Computed values

[r2SCAN+SOC] Mg3Ru2PtSn3 (space group P-62m) (remark: doubtful): density of states N(E) averaged over approximately EF ± 0.2 eV = 0.454 states/eV per atom